Simulation summary

Q: What does r2SCAN give for Cr1 Mg1 S4 Ti1 [Imma]?
A: The electric field gradient V_zz at Mg is 0.12 ×10²¹ V/m², the quadrupole asymmetry parameter for magnesium is 0.61, the modulus of the magnesium nuclear quadrupole coupling e²Qq/h is 0.596 MHz, the highest ν_NQR(Mg) is 0.168 MHz, the electric field gradient V_zz at Cr is -0.82 ×10²¹ V/m² and the quadrupole asymmetry parameter for chromium is 0.39.

Q: What does r2SCAN give for Cu4 Rh1 Sc5 [P4/mmm]?
A: The electric field gradient V_zz at Rh is -0.70 ×10²¹ V/m² and the quadrupole asymmetry parameter for rhodium is 0.00.